Formula, Method, Remark, Result
interface of In₀.₃₁₂₅Al₀.₆₈₇₅N with In₀.₁₈₇₅Al₀.₈₁₂₅N (substrate: ZnO(0001)), HSE06+SOC, this method failed a lab check: barrier for holes, valence band discontinuity ΔE_v (positive if higher in In₀.₃₁₂₅Al₀.₆₈₇₅N) 0.080 eV
interface of In₀.₄₃₇₅Ga₀.₅₆₂₅Sb with InAs (substrate: InAs(110)), HSE06+SOC, -, valence band discontinuity ΔE_v (positive if higher in In₀.₄₃₇₅Ga₀.₅₆₂₅Sb) 0.803 eV; calculated E_g(In₀.₄₃₇₅Ga₀.₅₆₂₅Sb) 0.364 eV
Al0.75Ga0.25N/In0.1875Al0.8125N on GaN(0001), HSE06+SOC, this method failed a lab check: barrier for holes, valence band discontinuity ΔE_v (positive if higher in Al₀.₇₅Ga₀.₂₅N) -0.010 eV
In0.25Al0.5Ga0.25N/In0.125Al0.75Ga0.125N on GaN(0001), HSE06+SOC, this method failed a lab check: barrier for holes, valence band discontinuity ΔE_v (positive if higher in In₀.₂₅Al₀.₅Ga₀.₂₅N) 0.306 eV
interface of Al₀.₂₅Ga₀.₇₅N with In₀.₁₈₇₅Al₀.₈₁₂₅N (substrate: ZnO(0001)), HSE06+SOC, this method failed a lab check: barrier for holes, valence band discontinuity ΔE_v (positive if higher in Al₀.₂₅Ga₀.₇₅N) 0.240 eV
interface of YLuO₃ with KNbO₃ (substrate: KNb₀.₇₅Sb₀.₂₅O₃(001)), a dielectric-dependent hybrid+SOC, the hole barrier from the first layer into the second missed its lab check, valence band discontinuity ΔE_v (positive if higher in YLuO₃) 0.039 eV
interface of In₀.₁₂₅Ga₀.₈₇₅N with In₀.₁₈₇₅Al₀.₈₁₂₅N (substrate: GaN(0001)), HSE06+SOC, this method failed a lab check: barrier for holes, valence band discontinuity ΔE_v (positive if higher in In₀.₁₂₅Ga₀.₈₇₅N) 0.493 eV